Calculated properties

compound  symmetry  system  theory  remark  result
Sb2Se2Te  -  two-dimensional structure  DFT (LDA)  doubtful  conduction band minimum below the vacuum level 4.44 eV
CoNiGeSi  Pmm2, orthorhombic  -  PW91  -  DOS within ~0.4 eV of E_F 0.478 states/eV per atom
ZnTiCSe  Pmm2, orthorhombic  -  DFT-PBE  -  DOS within ~0.4 eV of E_F 0.179 states/eV per atom
NaLiTi4O6  P-3m1  2 + 2 superlattice  DFT-PBE  -  calculated energy gap 0.00 eV
ScTaO4  Cmmm  -  SevenNet-l3i5+D3(BJ) (machine-learned potential)  -  bulk modulus B 203 GPa
cadmium(II) chloride (CdCl2)  -  two-dimensional structure, bilayer, one layer rotated by 180°, Cl directly above Cl  PET-OMat-S+D3(BJ) (machine-learned potential)  -  bilayer binding energy 0.117 J m-2
Mo4S4Se3Te  Pm, monoclinic  -  rev-vdW-DF2  -  orientationally averaged effective hole mass (harmonic average) 1.014 m_e
otavite (cadmium carbonate)  -  -  DFT-PBEsol  -  orientationally averaged effective hole mass (harmonic average) 1.615 m_e